When a Ga atom (bonded to 4 O; 3.32 Å from the defect) at an O vacancy holding two H (charge +2; as one H on metal and a hydroxyl; the missing O was bonded to 3 Zn; nearest metals Zn at 1.8 Å, Zn at 2.2 Å, Zn at 2.5 Å, Zn at 3.2 Å and In at 3.7 Å) in amorphous InGaZnO4 (cooled at 270 K/ps) is calculated with r2SCAN meta-GGA (remark: not checked against measurements; a learned potential made the glass; without the cell's charged background, about 0.2 eV higher per unit of positive charge; with the core hole its sign may differ), the Ga 1s BE shift (initial state only) vs. mean Ga BE of the defect-free film is -0.29 eV and the Ga 1s BE shift (initial state only, same atom, defective minus pristine) is -0.22 eV.
We ran r2SCAN meta-GGA on a Ga atom (bonded to 4 O; 3.27 Å from the defect) at interstitial H (charge +1; as a hydroxyl; nearest metals Zn at 2.3 Å, Ga at 2.4 Å, Ga at 2.8 Å, Zn at 3.0 Å and Zn at 3.1 Å) in amorphous Ga-Zn oxide (Ga:Zn = 1:2) (remark: not checked against measurements; a learned potential made the glass; includes a lasting rearrangement of the glass; without the cell's charged background, about 0.2 eV higher per unit of positive charge; with the core hole its sign may differ) and found that its Ga 1s BE shift (initial state only) vs. mean Ga BE of the defect-free film is 0.27 eV and its Ga 1s BE shift (initial state only, same atom, defective minus pristine) is 0.03 eV.
We ran r2SCAN meta-GGA on a Ga atom (bonded to 4 O; 3.32 Å from the defect) at interstitial H (charge +1; as a hydroxyl; nearest metals Ga at 2.4 Å, Ga at 2.4 Å, Ga at 2.7 Å, Ga at 2.8 Å and Ga at 3.0 Å) in a-In-Ga-O (cation ratio In:Ga = 1:2) (remark: not checked against measurements; a learned potential made the glass; includes a lasting rearrangement of the glass; without the cell's charged background, about 0.2 eV higher per unit of positive charge; with the core hole its sign may differ) and found that its Ga 1s BE shift (initial state only) vs. mean Ga BE of the defect-free film is 0.08 eV and its Ga 1s BE shift (initial state only, same atom, defective minus pristine) is 0.04 eV.
When a Ga atom (bonded to 5 O; to 4 O without the defect; 3.31 Å from the defect) at interstitial H (charge -1; as H on metal; nearest metals Ga at 1.6 Å, Ga at 2.2 Å, Ga at 2.5 Å, Ga at 2.6 Å and Ga at 3.2 Å) in amorphous Ga2O3 is calculated with r2SCAN meta-GGA (remark: not checked against measurements; a learned potential made the glass; usually not the lowest form at this charge; includes a lasting rearrangement of the glass; without the cell's charged background, about 0.2 eV higher per unit of positive charge; with the core hole its sign may differ), the Ga 1s BE shift (initial state only) vs. mean Ga BE of the defect-free film is -0.53 eV and the Ga 1s BE shift (initial state only, same atom, defective minus pristine) is -0.82 eV.